According to PBEsol, ordered Cd0.5Zn0.5Se (P3m1) has a heat of formation of -0.58 eV atom⁻¹.

At the PBE level, Nb3Ta3As2P4 (Cm) (under biaxial strain of -2% in the (001) plane) shows a N(E) within ~0.4 eV of EF of 0.224 states/eV per atom, an E(ε) − E(0) of 12.38 meV atom⁻¹ and an avg. in-plane stress (+ = tension) of -6.071 GPa.

According to MACE-MPA-0 (machine-learned potential), IrTiO4 (Pmmm) (-1% axial strain in the [010] direction) has an atomic volume of 10.9 A^3/atom.

At the PBE level, TiAgTl2F6 (Fm-3m) (remark: doubtful) shows a N(E) within ~0.2 eV of EF of 0.665 states/eV per atom.

When FeNi3 (Pm-3m) is measured, the C11 is 246 GPa (298 K), the C12 is 148 GPa (298 K) and the C44 is 124 GPa (298 K). According to PET-OMat-S (machine-learned potential), L12 FeNi3 has a shear modulus (VRH average) of 95.16 GPa, a Young's modulus E in the Hill approximation of 238.5 GPa, an elastic stiffness c11 of 237.9 GPa, an elastic stiffness c12 of 122.8 GPa and an elastic stiffness c44 of 133.3 GPa.

According to MACE-MPA-0 (machine-learned potential), Ba2RuPbO6 (P4/mmm) has a shear modulus (VRH average) of 57.16 GPa, a Young's modulus E in the Hill approximation of 144.1 GPa, an elastic stiffness c11 of 187.8 GPa, an elastic stiffness c12 of 60.60 GPa, an elastic stiffness c13 of 59.55 GPa and an elastic stiffness c33 of 168.3 GPa.

According to PET-OMAD-S+D3(BJ) (machine-learned potential), ordered Ge0.5Si2.5N4 (I-4) (under biaxial strain of +2% in the (110) plane) has an atomic volume of 10.0 A^3/atom.

At the PBE+D3 level, Ga2InAlS6 (R3) (uniaxial strain ∥ [11-20]: +3%, transverse dimensions constant) shows an electron effective mass of 0.08 mₑ.